DFT results

In2P2S2Te5Se (P1, No. 1) was studied in PBEsol, where its average volume per atom equals 30.4 Å³/atom.
RuPtP (F-43m, No. 216) was studied in PET-OMAD-S (machine-learned potential), where its average volume per atom equals 14.2 Å³/atom.